Task: estimate the a collision-limit estimate on ωB97M(2)//PBE0-D3(BJ) result for the gas-phase reaction Se(NiPr2)2 → Se(NiPr2) + NiPr2 (remark: not checked against measurements).
Answer: log10 of an upper bound on the high-pressure rate constant in s⁻¹ (200 °C) 2.9, log10 of an upper bound on the high-pressure rate constant in s⁻¹ (300 °C) 6.0 and log10 of an upper bound on the high-pressure rate constant in s⁻¹ (400 °C) 8.2

Q: What does a collision-limit estimate on PBE0-D3(BJ) give for the gas-phase reaction TaO(OMe)3 → TaO(OMe)2 + OMe (remark: not checked against measurements)?
A: The log10 of an upper bound on the high-pressure rate constant in s⁻¹ (200 °C) is -30.9, the log10 of an upper bound on the high-pressure rate constant in s⁻¹ (300 °C) is -22.1 and the log10 of an upper bound on the high-pressure rate constant in s⁻¹ (400 °C) is -15.9.

Q: What does a collision-limit estimate on PBE0-D3(BJ) give for the gas-phase reaction Rh(EtCp)(C2H4)2 → Rh(C2H4)2 + EtCp (remark: not checked against measurements)?
A: The log10 of an upper bound on the high-pressure rate constant in s⁻¹ (200 °C) is -15.1, the log10 of an upper bound on the high-pressure rate constant in s⁻¹ (300 °C) is -8.9 and the log10 of an upper bound on the high-pressure rate constant in s⁻¹ (400 °C) is -4.5.

Q: What does a collision-limit estimate on ωB97M-V//PBE0-D3(BJ) give for the gas-phase reaction Rh(MeCp)(cod) → Rh(cod) + MeCp (cod: 1,5-cyclooctadiene) (remark: not checked against measurements; unsure, as CCSD(T) disagrees)?
A: The log10 of an upper bound on the high-pressure rate constant in s⁻¹ (200 °C) is -21.1, the log10 of an upper bound on the high-pressure rate constant in s⁻¹ (300 °C) is -13.7 and the log10 of an upper bound on the high-pressure rate constant in s⁻¹ (400 °C) is -8.5.

Task: estimate the a collision-limit estimate on ωB97M-V//PBE0-D3(BJ) result for the gas-phase reaction Ge(NMe2)2(OH)2 → Ge(NMe2)2(OH) + OH (remark: not checked against measurements).
Answer: log10 of an upper bound on the high-pressure rate constant in s⁻¹ (200 °C) -29.0, log10 of an upper bound on the high-pressure rate constant in s⁻¹ (300 °C) -20.7 and log10 of an upper bound on the high-pressure rate constant in s⁻¹ (400 °C) -14.9

Q: What does a collision-limit estimate on r2SCAN-D4//PBE0-D3(BJ) give for the gas-phase reaction SnCl3(OtBu) → SnCl3 + OtBu (remark: not checked against measurements)?
A: The log10 of an upper bound on the high-pressure rate constant in s⁻¹ (200 °C) is -12.0, the log10 of an upper bound on the high-pressure rate constant in s⁻¹ (300 °C) is -6.5 and the log10 of an upper bound on the high-pressure rate constant in s⁻¹ (400 °C) is -2.6.

Q: What does a collision-limit estimate on ωB97M-V//PBE0-D3(BJ) give for the gas-phase reaction SeHBr → SeH + Br (remark: not checked against measurements)?
A: The log10 of an upper bound on the high-pressure rate constant in s⁻¹ (200 °C) is -6.4, the log10 of an upper bound on the high-pressure rate constant in s⁻¹ (300 °C) is -2.6 and the log10 of an upper bound on the high-pressure rate constant in s⁻¹ (400 °C) is 0.0.

Task: estimate the a collision-limit estimate on PBE0-D3(BJ) result for the gas-phase reaction Cr(CO)5(NH3) → Cr(CO)5 + NH3 (remark: not checked against measurements).
Answer: log10 of an upper bound on the high-pressure rate constant in s⁻¹ (200 °C) 4.4, log10 of an upper bound on the high-pressure rate constant in s⁻¹ (300 °C) 6.8 and log10 of an upper bound on the high-pressure rate constant in s⁻¹ (400 °C) 8.4